Simulation summary

Pb2SnS2Te (space group P-3m1), at 6 GPa | GGA-PBEsol (remark: without LO-TO splitting) | top zone-centre optical mode 241 cm^-1
ordered Sn$_{0.375}$Si$_{0.625}$ (space group P-43m) | DFT-LDA | formation energy 0.1 eV atom⁻¹